Computed values

| compound | system | theory | remark | result |
|---|---|---|---|---|
| an 8-layer stack of WSe2 in AbA BcB CaC AbA BcB CaC AbA BcB stacking | sites lettered from the bottom, anions in capitals | r2SCAN+rVV10 | not checked against measurements | zone-center VBM energy with the top-side vacuum level set to zero -5.143 eV; share of the VBM partial charge density in layer 1 from the bottom 0.00 %; share of the VBM partial charge density in layer 2 from the bottom 0.00 %; share of the VBM partial charge density in layer 3 from the bottom 0.00 %; share of the VBM partial charge density in layer 4 from the bottom 2 %; share of the VBM partial charge density in layer 5 from the bottom 10 % |
| 4-monolayer WS2 film in the AbA/BcB/CaC/AbA configuration | sites lettered from the bottom, anions in capitals | HSE06 on r2SCAN+rVV10 geometries | not checked against measurements | zone-center VBM energy with the top-side vacuum level set to zero -5.618 eV; share of the VBM partial charge density in layer 1 from the bottom 6 %; share of the VBM partial charge density in layer 2 from the bottom 31 %; share of the VBM partial charge density in layer 3 from the bottom 47 %; share of the VBM partial charge density in layer 4 from the bottom 17 %; conduction band minimum at K relative to the top vacuum level -3.947 eV |
| 0°-aligned MoS2/MoS2 bilayer (bottom layer AbA, top layer BcB) | at -4% biaxial strain, sites lettered from the bottom, anions in capitals | optB86b-vdW | not checked against measurements | valence band maximum with respect to the top-surface vacuum level -5.940 eV; CB edge position vs. top vacuum level -4.493 eV |